CCCC* on Al-terminated Al3Ta(110) | rev-vdW-DF2 | net Bader charge on the adsorbate -4.72 e | work function change on adsorption (one adsorbate per 1.4 nm²) 0.14 eV | highest harmonic wavenumber of the adsorbate 1180 cm-1
AlCl3 adsorbed on α-cristobalite SiO2(101) with 4.9 OCH3 per nm², coverage 0.61 per nm², intact | r2SCAN+rVV10 (remark: at best metastable, as a reacted form is lower in r2SCAN+rVV10) | net Bader charge on the adsorbate 0.02 e | vacuum level shift on adsorption 0.94 eV
Cl2 on an unpassivated rutile TiO2(110) surface, associative (non-dissociative) adsorption at 0.87 nm⁻² | r2SCAN+rVV10 | net Bader charge on the adsorbate 0.05 e | vacuum level shift on adsorption -0.39 eV
InMe3 adsorbed on a free monolayer of WSe2, coverage 0.66 per nm², intact | r2SCAN+rVV10 | net Bader charge on the adsorbate -0.04 e | vacuum level shift on adsorption 0.15 eV
Ru(C5H5)2 adsorbed on the clean Al(111) surface, associative (non-dissociative) adsorption at 0.91 nm⁻² | r2SCAN+rVV10 (remark: some Bader basins are ill defined) | net Bader charge on the adsorbate -0.03 e
adsorbed SiHSiH on Ru(10-15) | rev-vdW-DF2 (remark: an adsorbate has partly split) | net Bader charge on the adsorbate 0.59 e | work function change on adsorption (one adsorbate per 1.35 nm²) 0.05 eV | highest harmonic wavenumber of the adsorbate 2069 cm-1
Rh(CH3CH(CH2)CH3)(CO)2 adsorbed on Al/Rh-terminated RhAl(110) | rev-vdW-DF2 | net Bader charge on the adsorbate -1.05 e | work function change on adsorption (one adsorbate per 1.01 nm²) -0.03 eV | highest harmonic wavenumber of the adsorbate 3046 cm-1
SF6 on the clean Ta-terminated (0001) surface of θ-TaN, associative (non-dissociative) adsorption at 1.12 nm⁻² | r2SCAN+rVV10 (remark: the surface is metastable, as it has a lower form; at best metastable, as a reacted form is lower in r2SCAN+rVV10) | net Bader charge on the adsorbate -0.08 e | work function change on adsorption -0.19 eV
CH3CH2CH2CH* on Al-terminated θ-CuAl2(001) | rev-vdW-DF2 | net Bader charge on the adsorbate -1.41 e | work function change on adsorption (one adsorbate per 1.46 nm²) -0.12 eV | highest harmonic wavenumber of the adsorbate 3007 cm-1
TiCl4/rutile SnO2(110), hydroxylated (terminal OH: 4.7 nm⁻², bridging OH: 4.7 nm⁻²), associative (non-dissociative) adsorption at 0.78 nm⁻² | r2SCAN+rVV10 | net Bader charge on the adsorbate -0.09 e | vacuum level shift on adsorption 1.09 eV
NH3 adsorption on Ge(100)-2×1 with a single Cl on each atom of every dimer, associative (non-dissociative) adsorption at 0.78 nm⁻² | r2SCAN+rVV10 | net Bader charge on the adsorbate 0.07 e | vacuum level shift on adsorption -0.26 eV
pyridine adsorbed on hydroxylated monoclinic HfO2(-111), with 2.3 terminal OH, 2.3 bridging OH and 2.3 H2O per nm², associative (non-dissociative) adsorption at 0.76 nm⁻² | r2SCAN+rVV10 | net Bader charge on the adsorbate 0.06 e | vacuum level shift on adsorption -0.86 eV
GaEt3 adsorbed on fluorinated wurtzite ZnO(10-10), with 11.9 F per nm², associative (non-dissociative) adsorption at 0.75 nm⁻² | r2SCAN+rVV10 (remark: partly dissociated, with a bond stretched by over 18%; the surface is metastable, as it has a lower form; at best metastable, as a reacted form is lower in r2SCAN+rVV10; a bond of the surface opens) | net Bader charge on the adsorbate 0.36 e | vacuum level shift on adsorption -1.25 eV
BuOH adsorbed on amorphous Si3N4 with 4.3 NH2 and 4.3 NH per nm², associative (non-dissociative) adsorption at 0.86 nm⁻² | r2SCAN+rVV10 (remark: one small patch, and a learned potential made the glass; the surface is metastable, as it has a lower form) | net Bader charge on the adsorbate -0.05 e | vacuum level shift on adsorption 0.09 eV
NO adsorbed on bare Si(100), with buckled dimers (p(2×2)), coverage 0.85 per nm², intact | r2SCAN+rVV10 (remark: some Bader basins are ill defined) | net Bader charge on the adsorbate -2.36 e
MoF6 adsorption complex on clean Cu(111), associative (non-dissociative) adsorption at 1.14 nm⁻² | r2SCAN+rVV10 | net Bader charge on the adsorbate -0.95 e | work function change on adsorption 0.99 eV | magnitude of the adsorbate's Hirshfeld spin moment 1.07 μB